First-principles data

| formula | symmetry | functional | result |
|---|---|---|---|
| monoclinic AgPb2MnCl8 | P2/m | r2SCAN+U+rVV10 | nearest neighbours (Ag–Cl) 2.48 Å; nearest neighbours (Mn–Cl) 2.48 Å; nearest neighbours (Pb–Cl) 2.82 Å |
| tetragonal La2MgIr4P3 | P-4m2 | r2SCAN meta-GGA | resistivity times mean free path along worst axis 27.6 ×10⁻¹⁶ Ω m² |